{"compound": "an isolated pair of neutral O and Ir atoms", "system": "lowest electronic state found, relative to the separate atoms", "method": "scalar-relativistic CCSD(T)", "remark": "not checked against measurements", "pair potential V(r) at r = 0.2 Å [eV]": 9600.9, "pair potential V(r) at r = 0.25 Å [eV]": 5914.4, "pair potential V(r) at r = 0.3 Å [eV]": 3833.7, "pair potential V(r) at r = 0.35 Å [eV]": 2555.4, "pair potential V(r) at r = 0.4 Å [eV]": 1765.2, "pair potential V(r) at r = 0.45 Å [eV]": 1258.2}
{"compound": "an isolated pair of neutral Zn and Sr atoms", "system": "lowest electronic state found, relative to the separate atoms", "method": "scalar-relativistic ωB97M-V", "remark": "not checked against measurements", "pair potential V(r) at r = 3.25 Å [eV]": 0.125, "pair potential V(r) at r = 3.5 Å [eV]": 0.015}
{"compound": "free pair of neutral neon and lutetium atoms", "system": "most stable electronic state found, E = 0 for the dissociated atoms", "method": "scalar-relativistic ωB97M-V", "remark": "not checked against measurements", "pair potential V(r) at r = 0.25 Å [eV]": 6807.8, "pair potential V(r) at r = 0.3 Å [eV]": 4397.1, "pair potential V(r) at r = 0.35 Å [eV]": 2915.1, "pair potential V(r) at r = 0.4 Å [eV]": 2001.5, "pair potential V(r) at r = 0.45 Å [eV]": 1421.1, "pair potential V(r) at r = 0.5 Å [eV]": 1033.4}
{"compound": "free pair of neutral carbon and rhenium atoms", "system": "most stable electronic state found, E = 0 for the dissociated atoms", "method": "scalar-relativistic CCSD(T)", "remark": "not checked against measurements", "pair potential V(r) at r = 0.5 Å [eV]": 682.9, "pair potential V(r) at r = 0.6 Å [eV]": 378.9, "pair potential V(r) at r = 0.7 Å [eV]": 215.9}
{"compound": "an isolated pair of neutral Rb and Sn atoms", "system": "lowest electronic state found, relative to the separate atoms", "method": "scalar-relativistic MP2", "remark": "not checked against measurements", "pair potential V(r) at r = 0.9 Å [eV]": 353.5, "pair potential V(r) at r = 1 Å [eV]": 226.9, "pair potential V(r) at r = 1.1 Å [eV]": 150.9, "pair potential V(r) at r = 1.2 Å [eV]": 103.1, "pair potential V(r) at r = 1.3 Å [eV]": 71.45, "pair potential V(r) at r = 1.4 Å [eV]": 49.92}
{"compound": "free pair of neutral sodium and yttrium atoms", "system": "most stable electronic state found, E = 0 for the dissociated atoms", "method": "scalar-relativistic ωB97M-V", "remark": "not checked against measurements", "pair potential V(r) at r = 0.5 Å [eV]": 897.0, "pair potential V(r) at r = 0.6 Å [eV]": 513.4, "pair potential V(r) at r = 0.7 Å [eV]": 299.9, "pair potential V(r) at r = 0.8 Å [eV]": 185.1, "pair potential V(r) at r = 0.9 Å [eV]": 121.3, "pair potential V(r) at r = 1 Å [eV]": 82.99}
{"compound": "free pair of neutral chromium and cesium atoms", "system": "most stable electronic state found, E = 0 for the dissociated atoms", "method": "scalar-relativistic PBE0", "remark": "not checked against measurements", "pair potential V(r) at r = 1.3 Å [eV]": 51.32, "pair potential V(r) at r = 1.4 Å [eV]": 34.80, "pair potential V(r) at r = 1.5 Å [eV]": 23.85, "pair potential V(r) at r = 1.6 Å [eV]": 16.52, "pair potential V(r) at r = 1.8 Å [eV]": 7.859, "pair potential V(r) at r = 2 Å [eV]": 3.791}
{"compound": "free pair of neutral silicon and bromine atoms", "system": "most stable electronic state found, E = 0 for the dissociated atoms", "method": "scalar-relativistic r²SCAN", "remark": "not checked against measurements", "pair potential V(r) at r = 0.5 Å [eV]": 1006.5, "pair potential V(r) at r = 0.6 Å [eV]": 570.6, "pair potential V(r) at r = 0.7 Å [eV]": 333.9, "pair potential V(r) at r = 0.8 Å [eV]": 208.2, "pair potential V(r) at r = 0.9 Å [eV]": 136.6, "pair potential V(r) at r = 1 Å [eV]": 92.01}
{"compound": "free pair of neutral oxygen and rubidium atoms", "system": "most stable electronic state found, E = 0 for the dissociated atoms", "method": "scalar-relativistic CCSD(T)", "remark": "not checked against measurements", "pair potential V(r) at r = 1.6 Å [eV]": 0.913, "pair potential V(r) at r = 1.8 Å [eV]": -1.345, "pair potential V(r) at r = 2 Å [eV]": -2.401}
{"compound": "an isolated pair of neutral As and Cd atoms", "system": "lowest electronic state found, relative to the separate atoms", "method": "scalar-relativistic r²SCAN", "remark": "not checked against measurements", "pair potential V(r) at r = 0.3 Å [eV]": 9673.3, "pair potential V(r) at r = 0.35 Å [eV]": 6496.3, "pair potential V(r) at r = 0.4 Å [eV]": 4583.1, "pair potential V(r) at r = 0.45 Å [eV]": 3261.4, "pair potential V(r) at r = 0.5 Å [eV]": 2321.2, "pair potential V(r) at r = 0.6 Å [eV]": 1269.4}
{"compound": "free pair of neutral helium and rhenium atoms", "system": "most stable electronic state found, E = 0 for the dissociated atoms", "method": "scalar-relativistic MP2", "remark": "not checked against measurements; lacks spin-orbit coupling, which matters here", "pair potential V(r) at r = 2 Å [eV]": 0.991, "pair potential V(r) at r = 2.2 Å [eV]": 0.633, "pair potential V(r) at r = 2.4 Å [eV]": 0.395, "pair potential V(r) at r = 2.6 Å [eV]": 0.239, "pair potential V(r) at r = 2.8 Å [eV]": 0.140, "pair potential V(r) at r = 3 Å [eV]": 0.078}
{"compound": "free pair of neutral argon and bismuth atoms", "system": "most stable electronic state found, E = 0 for the dissociated atoms", "method": "scalar-relativistic Hartree-Fock", "remark": "not checked against measurements; lacks spin-orbit coupling, which matters here", "pair potential V(r) at r = 1 Å [eV]": 197.8, "pair potential V(r) at r = 1.1 Å [eV]": 136.2, "pair potential V(r) at r = 1.2 Å [eV]": 95.15, "pair potential V(r) at r = 1.3 Å [eV]": 66.91, "pair potential V(r) at r = 1.4 Å [eV]": 47.20, "pair potential V(r) at r = 1.5 Å [eV]": 33.41}
{"compound": "free pair of neutral lithium and rhenium atoms", "system": "most stable electronic state found, E = 0 for the dissociated atoms", "method": "scalar-relativistic CCSD(T)", "remark": "not checked against measurements; lacks spin-orbit coupling, which matters here", "pair potential V(r) at r = 0.7 Å [eV]": 122.6, "pair potential V(r) at r = 0.8 Å [eV]": 74.97, "pair potential V(r) at r = 0.9 Å [eV]": 46.41, "pair potential V(r) at r = 1 Å [eV]": 29.02, "pair potential V(r) at r = 1.1 Å [eV]": 18.50, "pair potential V(r) at r = 1.2 Å [eV]": 12.19}
{"compound": "free pair of neutral zinc and rhodium atoms", "system": "most stable electronic state found, E = 0 for the dissociated atoms", "method": "scalar-relativistic Hartree-Fock", "remark": "not checked against measurements", "pair potential V(r) at r = 0.3 Å [eV]": 8515.1, "pair potential V(r) at r = 0.35 Å [eV]": 5717.5, "pair potential V(r) at r = 0.4 Å [eV]": 3959.8, "pair potential V(r) at r = 0.45 Å [eV]": 2849.4, "pair potential V(r) at r = 0.5 Å [eV]": 2079.8, "pair potential V(r) at r = 0.6 Å [eV]": 1081.4}
{"compound": "free pair of neutral carbon and antimony atoms", "system": "most stable electronic state found, E = 0 for the dissociated atoms", "method": "scalar-relativistic LDA", "remark": "not checked against measurements", "pair potential V(r) at r = 1.8 Å [eV]": -4.842}
{"compound": "free pair of neutral carbon and tin atoms", "system": "most stable electronic state found, E = 0 for the dissociated atoms", "method": "scalar-relativistic LDA", "remark": "not checked against measurements", "pair potential V(r) at r = 1.6 Å [eV]": -1.863, "pair potential V(r) at r = 1.8 Å [eV]": -3.879}
{"compound": "free pair of neutral aluminum and arsenic atoms", "system": "most stable electronic state found, E = 0 for the dissociated atoms", "method": "scalar-relativistic Hartree-Fock", "remark": "not checked against measurements", "pair potential V(r) at r = 1.1 Å [eV]": 48.43, "pair potential V(r) at r = 1.2 Å [eV]": 33.44, "pair potential V(r) at r = 1.3 Å [eV]": 23.14, "pair potential V(r) at r = 1.4 Å [eV]": 15.81, "pair potential V(r) at r = 1.5 Å [eV]": 10.58, "pair potential V(r) at r = 1.6 Å [eV]": 6.914}
{"compound": "free pair of neutral phosphorus and tungsten atoms", "system": "most stable electronic state found, E = 0 for the dissociated atoms", "method": "scalar-relativistic LDA", "remark": "not checked against measurements", "pair potential V(r) at r = 0.25 Å [eV]": 10287.6, "pair potential V(r) at r = 0.3 Å [eV]": 6543.3, "pair potential V(r) at r = 0.35 Å [eV]": 4375.8, "pair potential V(r) at r = 0.4 Å [eV]": 3037.0, "pair potential V(r) at r = 0.45 Å [eV]": 2152.4, "pair potential V(r) at r = 0.5 Å [eV]": 1545.5}
{"compound": "an isolated pair of neutral Tc and Ba atoms", "system": "lowest electronic state found, relative to the separate atoms", "method": "scalar-relativistic ωB97M-V", "remark": "not checked against measurements", "pair potential V(r) at r = 0.35 Å [eV]": 8926.8, "pair potential V(r) at r = 0.4 Å [eV]": 6161.0, "pair potential V(r) at r = 0.45 Å [eV]": 4445.2, "pair potential V(r) at r = 0.5 Å [eV]": 3295.3, "pair potential V(r) at r = 0.6 Å [eV]": 1872.3, "pair potential V(r) at r = 0.7 Å [eV]": 1083.2}
{"compound": "free pair of neutral silicon and hafnium atoms", "system": "most stable electronic state found, E = 0 for the dissociated atoms", "method": "scalar-relativistic CCSD(T)", "remark": "not checked against measurements; lacks spin-orbit coupling, which matters here", "pair potential V(r) at r = 1.5 Å [eV]": 12.37, "pair potential V(r) at r = 1.8 Å [eV]": 1.460}
{"compound": "free pair of neutral manganese and xenon atoms", "system": "most stable electronic state found, E = 0 for the dissociated atoms", "method": "scalar-relativistic CCSD(T)", "remark": "not checked against measurements", "pair potential V(r) at r = 1.6 Å [eV]": 17.99, "pair potential V(r) at r = 1.8 Å [eV]": 9.177, "pair potential V(r) at r = 2 Å [eV]": 4.924, "pair potential V(r) at r = 2.2 Å [eV]": 2.805, "pair potential V(r) at r = 2.4 Å [eV]": 1.688, "pair potential V(r) at r = 2.6 Å [eV]": 1.052}
{"compound": "free pair of neutral fluorine and lanthanum atoms", "system": "most stable electronic state found, E = 0 for the dissociated atoms", "method": "scalar-relativistic MP2", "remark": "not checked against measurements; the basis may hold a barely bound electron too tightly", "pair potential V(r) at r = 0.35 Å [eV]": 2546.8}
{"compound": "free pair of neutral fluorine and silicon atoms", "system": "most stable electronic state found, E = 0 for the dissociated atoms", "method": "scalar-relativistic Hartree-Fock", "remark": "not checked against measurements", "pair potential V(r) at r = 1.4 Å [eV]": -3.484}
{"compound": "free pair of neutral sulfur and bismuth atoms", "system": "most stable electronic state found, E = 0 for the dissociated atoms", "method": "scalar-relativistic MP2", "remark": "not checked against measurements", "pair potential V(r) at r = 0.4 Å [eV]": 3691.7, "pair potential V(r) at r = 0.45 Å [eV]": 2636.4, "pair potential V(r) at r = 0.6 Å [eV]": 1106.3, "pair potential V(r) at r = 0.7 Å [eV]": 663.3, "pair potential V(r) at r = 0.8 Å [eV]": 405.0, "pair potential V(r) at r = 0.9 Å [eV]": 254.5}
{"compound": "Ca + Ca system (two neutral atoms in free space)", "system": "most stable electronic state found, E = 0 for the dissociated atoms", "method": "scalar-relativistic PBE0", "remark": "not checked against measurements", "pair potential V(r) at r = 3 Å [eV]": 0.647, "pair potential V(r) at r = 3.25 Å [eV]": 0.329, "pair potential V(r) at r = 3.5 Å [eV]": 0.023, "pair potential V(r) at r = 3.75 Å [eV]": -0.131}
{"compound": "free pair of neutral hydrogen and strontium atoms", "system": "most stable electronic state found, E = 0 for the dissociated atoms", "method": "scalar-relativistic MP2", "remark": "not checked against measurements", "pair potential V(r) at r = 0.05 Å [eV]": 7321.0, "pair potential V(r) at r = 0.07 Å [eV]": 4588.8, "pair potential V(r) at r = 0.1 Å [eV]": 2695.9, "pair potential V(r) at r = 0.125 Å [eV]": 1879.6, "pair potential V(r) at r = 0.15 Å [eV]": 1367.8, "pair potential V(r) at r = 0.2 Å [eV]": 790.5}
{"compound": "free pair of neutral nitrogen and titanium atoms", "system": "most stable electronic state found, E = 0 for the dissociated atoms", "method": "scalar-relativistic ωB97M-V", "remark": "not checked against measurements", "pair potential V(r) at r = 1.4 Å [eV]": -3.848}
{"compound": "free pair of neutral arsenic and strontium atoms", "system": "most stable electronic state found, E = 0 for the dissociated atoms", "method": "scalar-relativistic Hartree-Fock", "remark": "not checked against measurements", "pair potential V(r) at r = 2.2 Å [eV]": 2.584, "pair potential V(r) at r = 2.4 Å [eV]": 1.132}
{"compound": "free pair of neutral vanadium and ruthenium atoms", "system": "most stable electronic state found, E = 0 for the dissociated atoms", "method": "scalar-relativistic CCSD(T)", "remark": "not checked against measurements", "pair potential V(r) at r = 0.3 Å [eV]": 6844.0, "pair potential V(r) at r = 0.35 Å [eV]": 4572.2, "pair potential V(r) at r = 0.4 Å [eV]": 3188.5, "pair potential V(r) at r = 0.45 Å [eV]": 2291.0, "pair potential V(r) at r = 0.5 Å [eV]": 1682.4, "pair potential V(r) at r = 0.6 Å [eV]": 955.3}
{"compound": "an isolated pair of neutral Y and Xe atoms", "system": "lowest electronic state found, relative to the separate atoms", "method": "scalar-relativistic r²SCAN", "remark": "not checked against measurements", "pair potential V(r) at r = 2.4 Å [eV]": 2.402, "pair potential V(r) at r = 2.6 Å [eV]": 1.203, "pair potential V(r) at r = 2.8 Å [eV]": 0.605, "pair potential V(r) at r = 3 Å [eV]": 0.310, "pair potential V(r) at r = 3.25 Å [eV]": 0.138, "pair potential V(r) at r = 3.5 Å [eV]": 0.060}
{"compound": "an isolated pair of neutral Rb and Nb atoms", "system": "lowest electronic state found, relative to the separate atoms", "method": "scalar-relativistic Hartree-Fock", "remark": "not checked against measurements", "pair potential V(r) at r = 0.7 Å [eV]": 754.6, "pair potential V(r) at r = 0.8 Å [eV]": 479.9, "pair potential V(r) at r = 0.9 Å [eV]": 313.8, "pair potential V(r) at r = 1 Å [eV]": 208.4, "pair potential V(r) at r = 1.1 Å [eV]": 140.6, "pair potential V(r) at r = 1.2 Å [eV]": 95.27}
{"compound": "free pair of neutral chromium and molybdenum atoms", "system": "most stable electronic state found, E = 0 for the dissociated atoms", "method": "scalar-relativistic MP2", "remark": "not checked against measurements; less sure, as one determinant describes the pair poorly", "pair potential V(r) at r = 0.5 Å [eV]": 1664.3, "pair potential V(r) at r = 1.6 Å [eV]": 0.495}